Computed values

Task: estimate the LAK on r²SCAN geometries result for an O atom (bonded to 2 In and 1 Ga at 1.86 to 2.11 Å) in amorphous InGaZnO4 generated with a cooling rate of 270 K/ps (undefected host, quenched structure no. 3) (remark: such values missed their lab check; a learned potential made the glass).
Answer: C_Q(¹⁷O) 4.07 MHz